Formula; Space group; Functional; Remark; Energy of formation [eV per atom]
CuWSe4; P2/c; DFT-r2SCAN; -; -0.15
ordered Cd0.4Hg0.6Se; R3m; DFT-r2SCAN; -; -0.46
RbLiTeBr6; P312; PBEsol+D3; doubtful: it relaxed to a cell whose proportions differ from the given one's by over 8%; -1.29
CdB2GeO6; R-3; DFT (LDA); -; -2.27
Sc4RuCo; I422; optB88-vdW; -; -0.40
MgSc3O; Pm-3m; DFT-PBEsol; -; -1.30
SrAu2Al3; P6/mmm; DFT-PBEsol; -; -0.56
CdGe2SeTe2; P3m1; r2SCAN+rVV10; -; -0.20
CaBiS2Cl; C2/m; AM05; -; -1.27
NbW3CN3; P3m1; DFT-HSE06; -; -0.33
BaLaPd2; P4/mmm; PET-MAD-S 1.6 (machine-learned potential); -; -0.74
In4AlN2As3; R3m; DFT-r2SCAN; -; -0.05
SrAlAgSn2; I-4m2; PET-OMat-S (machine-learned potential); -; -0.30
Co4HfGa3; Im-3m; RPA@PBEsol; doubtful: it includes the strain energy of another functional's geometry; -0.27
Hf3Se4Te2; P3m1; rVV10; -; -1.10
ordered ZnSe0.75Te0.25; Cm; PBEsol+D3; -; -0.45